Calculated properties

With r2SCAN+rVV10 with HSE06 band edges, we obtain for the cubic CaO (100)/monoclinic ScTaO₄ (111̄) interface a valence offset (film less substrate) of 0.86 eV and a conduction offset (film less substrate) of 0.38 eV.
Calculations on β-K₂SO₄ (001) deposited on tetragonal Zr₃GeO₈ (101) with r2SCAN+rVV10 yield a work of separation of 0.92 J/m², a shortest distance across of 2.22 Å and an interface dipole of -1.76 eV.
Calculations on orthorhombic CaTiO₃ (010) deposited on tetragonal BaSrTi₂O₆ (110) [perovskite (100)] with r2SCAN+rVV10 yield a work of separation of 2.79 J/m², a shortest distance across of 1.91 Å and an interface dipole of -2.22 eV.
Calculations on the Sm/ZnS (110) interface with DFT-r2SCAN yield an interface energy of -3.90 J/m².